{"compound": "delafossite CuInO2", "space_group": "R-3m", "method": "r2SCAN, harmonic", "NAC-corrected ω_max at Γ [cm⁻¹]": 715}
{"compound": "ceria (CeO2)", "space_group": "Fm-3m", "method": "r2SCAN meta-GGA", "NAC-corrected ω_max at Γ [cm⁻¹]": 541, "LO phonon frequency at Γ [cm⁻¹]": 541, "measured": "zone-centre LO phonon 597 cm⁻¹ (fluorite)"}
{"compound": "PtSe2", "space_group": "P-3m1", "method": "vdW-DF-cx", "remark": "the same as without the splitting, since it is a metal in vdW-DF-cx", "NAC-corrected ω_max at Γ [cm⁻¹]": 215}
{"compound": "Nd2Zr2O7", "space_group": "Fd-3m", "method": "revPBE+D3", "NAC-corrected ω_max at Γ [cm⁻¹]": 741}
{"compound": "rock-salt InTe", "method": "revPBE", "remark": "the same as without the splitting, since it is a metal in revPBE", "NAC-corrected ω_max at Γ [cm⁻¹]": 70.8}
{"compound": "9R-BaRuO3", "space_group": "R-3m", "method": "MS2", "remark": "the same as without the splitting, since it is a metal in MS2", "NAC-corrected ω_max at Γ [cm⁻¹]": 638}
{"compound": "monoclinic MgWO4", "method": "PBEsol, harmonic, on the crystal relaxed again in that", "NAC-corrected ω_max at Γ [cm⁻¹]": 904}
{"compound": "gurimite (Ba3V2O8)", "method": "DFT-LDA", "NAC-corrected ω_max at Γ [cm⁻¹]": 940}
{"compound": "rock-salt NaBr", "space_group": "Fm-3m", "method": "HSE06 hybrid DFT", "NAC-corrected ω_max at Γ [cm⁻¹]": 201, "LO phonon frequency at Γ [cm⁻¹]": 201, "measured": "zone-centre LO phonon 209 cm⁻¹ (infrared reflectivity oscillator fit)"}
{"compound": "anatase TiO2", "method": "PBE+D3", "NAC-corrected ω_max at Γ [cm⁻¹]": 837}
{"compound": "rutile MgF2", "method": "r2SCAN0", "NAC-corrected ω_max at Γ [cm⁻¹]": 639}
{"compound": "CoTiO3", "space_group": "R-3", "method": "AM05", "remark": "the same as without the splitting, since it is a metal in AM05", "NAC-corrected ω_max at Γ [cm⁻¹]": 650}
{"compound": "rutile MnF2", "space_group": "P42/mnm", "method": "B3LYP", "NAC-corrected ω_max at Γ [cm⁻¹]": 476}
{"compound": "1T-VSe2", "method": "optB86b-vdW", "remark": "the same as without the splitting, since it is a metal in optB86b-vdW", "NAC-corrected ω_max at Γ [cm⁻¹]": 338}
{"compound": "cubic BaZrO3", "space_group": "Pm-3m", "method": "r2SCAN+D3", "NAC-corrected ω_max at Γ [cm⁻¹]": 701}
{"compound": "rutile-type RuO2", "method": "AM05", "remark": "the same as without the splitting, since it is a metal in AM05", "NAC-corrected ω_max at Γ [cm⁻¹]": 709}